With rev-vdW-DF2, we obtain for Hacac adsorbed on Si-terminated IrSi(011) (axes b < a < c) (Hacac: acetylacetone (enol)) a minimum bond length from adsorbed-species carbon to surface iridium of 2.21 Å, a minimum bond length from adsorbed-species oxygen to surface silicon of 1.72 Å, a minimum bond length from adsorbed-species carbon to surface silicon of 2.10 Å, a maximum C–C bond distance in the adsorbate of 1.53 Å and a max. C-O bond length (adsorbate) of 1.48 Å.
Calculations on the recoil ejection of SiCl3 from the surface of H-terminated Si(111) (one H per surface Si) after addition of 5.2 HCl per nm² (one run with SiCl3 recoiling as a unit at an initial 6.102 eV along the outward normal, bound to the surface by 1 Si–Si bond, its Si starting 1.72 Å below the uppermost atom, 1.15 nm² supercell at 0 K) with r2SCAN molecular dynamics yield a rise in potential energy 185.59 fs into the simulation of 4.47 eV.
With HSE06+D3(BJ)//r2SCAN+rVV10, we obtain for a 6-atom Zn cluster on bare monoclinic HfO2(-111) (lowest form found, unreacted with the surface) (remark: the same calculation in r2SCAN+rVV10 missed its lab check) an energy gain per atom on clustering of isolated adatoms (positive if clustering is favorable) of 0.29 eV, a binding energy per atom relative to free atoms (positive = bound) of 0.74 eV and a fragmentation energy into adsorbed clusters of 4 and 2 atoms of 0.84 eV.
Calculations on the gas-phase dissociative ionization e⁻ + SnCl2(NEt2) → SnCl(NEt2) + Cl⁺ + 2 e⁻ with PBE0-D3(BJ)//ωB97X-D3(BJ) (remark: not checked against measurements) yield a 0 K thermochemical threshold energy of 15.32 eV.
With LAK + Boltzmann transport, we obtain for Si-terminated fluorite CoSi2(100) with one adsorbed F atom per cell (113 Å² surface cell) (remark: the same calculation in r2SCAN missed its lab check on pure metals; the bare face reconstructs in this cell) a drift-momentum loss fraction 1 − p on electron scattering (specular = 0) of 0.673, a resistivity size-effect coefficient per surface, Δρ × t, thick-film limit of 10.96 μΩ cm nm, an effective diffuse-scattering area per defect of 3.9 Å² and a Δ(ρt) relative to the clean surface, per defect per nm² of 0.64 μΩ cm nm.
Calculations on the gas-phase reaction RuCl3 → RuCl2 + Cl with rev-vdW-DF2//PBE0-D3(BJ) (remark: not checked against measurements; spin-orbit coupling is treated only roughly) yield a Δ_rH(298 K) of 298.8 kJ mol⁻¹.
Calculations on an In atom (bonded to 4 O; 3.73 Å from the defect) at an O vacancy (charge 0; the missing O was bonded to 2 In and 1 Ga; nearest metals Ga at 1.7 Å, In at 1.9 Å, In at 2.7 Å, In at 3.5 Å and In at 3.6 Å) in amorphous InGaZnO4 (a-InGaZnO4) with HSE06 on r2SCAN geometries (remark: such values missed their lab check, which had only other elements; a learned potential made the glass) yield a nuclear quadrupole interaction constant C_Q(¹¹⁵In) of -184 MHz.
With ωB97X-D3(BJ), we obtain for gaseous RhCp(PH3)⁺ (doublet, cation of: (cyclopentadienyl)(phosphine)rhodium) a Hirshfeld charge of the rhodium atom of 0.40 e, a Hirshfeld fragment charge of Cp of 0.29 e, a Hirshfeld partial charge on the phosphine ligand of 0.31 e, a net Hirshfeld spin population at the Rh site of 0.69, a Hirshfeld spin population ρ_s(Cp) of 0.26 and a Hirshfeld spin on the phosphine ligand of 0.04.
With r2SCAN+rVV10, we obtain for charge-compensated Sc-doped HfO2, space group Pbcn (No. 60), 6.25% cation-site doping, 1.56% of O sites vacant (unstressed, disorder represented by a single Hf30Sc2O63 quasirandom cell) an average volume per cation of 36.32 Å3.
Calculations on (ethylcyclopentadienyl)(pyrrolyl)ruthenium adsorbed on a full inhibitor layer of bis(dimethylamino)dimethylsilane (bound by SiMe2(NMe2)2 + H* → SiC4H12N* + C2H7N; 2.1 per nm²) on non-crystalline SiO2 with 4.1 surface OH groups per square nanometer (lateral cell area: 1.45 nm²) with optB88-vdW//r2SCAN+rVV10 (remark: not checked against measurements; one patch of a glass that a learned potential made; the slab has a lower form) yield an E_ads of the molecule (negative = bound) of -0.96 eV.
Calculations on the reaction (CH3)2NNH2* → CH3N(CH2)NH2* + H* on Rh(111) with optB88-vdW//rev-vdW-DF2 (remark: the same calculation in rev-vdW-DF2 missed its lab check) yield an activation barrier relative to the adsorbed reactant of 0.81 eV and an E_TS − E(gas-phase reactant) of -0.92 eV.
With a mean-field microkinetic model on RPBE//rev-vdW-DF2 (worse than guessing on published processes), we obtain for the MoCl4/CH3OH thermal ALD process for Mo on Mo(110) (doses: 10 Pa for 2 s then 100 Pa for 10 s, with 5 s purges) (remark: this model missed its lab check; saturation is unsure, as dense layers rebuild the surface; etching; that may be false, as this functional puts deposition too far uphill; etching may be this functional's error) a net Mo GPC at 400 °C of -1.9 atoms/nm².
Calculations on the gas-phase protolysis Ru(C2H5)Cp(CO)2 + HCOOH → Ru(C2H5)(HCOO)(CO)2 + CpH with transition-state theory with Eckart tunneling on PBE0-D3(BJ)//ωB97X-D3(BJ) (ωB97X-V for some structures) (remark: the same calculation in ωB97M-V missed its lab check on rates) yield a log10 rate constant (cm3 molecule-1 s-1, 100 °C, high-P limit) of -31.5, a log10 rate constant (cm3 molecule-1 s-1, 200 °C, high-P limit) of -28.1, a log10 rate constant (cm3 molecule-1 s-1, 300 °C, high-P limit) of -25.8 and a log10 rate constant (cm3 molecule-1 s-1, 400 °C, high-P limit) of -24.1.
Calculations on the reaction N2* → 2 N* on N-terminated ε-TaN(10-11) with harmonic transition-state theory on r2SCAN+rVV10//rev-vdW-DF2 (remark: the same calculation in rev-vdW-DF2 missed its lab check on barriers) yield a log10(k_1/s⁻¹), forward step, T = 200 °C of 1.7, a log10(k_1/s⁻¹), forward step, T = 300 °C of 3.7, a log10(k_1/s⁻¹), forward step, T = 400 °C of 5.1, a 300 °C reverse rate constant per site at unit coverages, log10(k/s⁻¹) of -8.8 and a log10 of the fraction of gas-phase collisions with the surface that lead to reaction at 300 °C of 0.0.
With HSE06-D3(BJ)//r2SCAN+rVV10, we obtain for the reaction H* + H* → H2(g) (recombinative desorption) at two neighbouring top atoms (Si-H and Ge-H) on H-covered Si(111) (1.15 nm² cell) (remark: r2SCAN+rVV10 missed its lab check on barriers) an activation energy E_a of 2.16 eV, a barrier for the back reaction of the adsorbed products of 0.15 eV and an overall energy barrier including desorption (largest rise from any state to a later one) of 2.16 eV.
With r2SCAN on PBEsol geometries, we obtain for site-exchange disorder in ruthenium monoaluminide (RuAl) (#221) (long-range atomic order 0.75, ordered limit 1, random limit 0) (remark: run without spin, though such a defect may be magnetic) an approx. Ru share of PDOS(E_F) of 99 % and an approx. Al share of PDOS(E_F) of 1 %.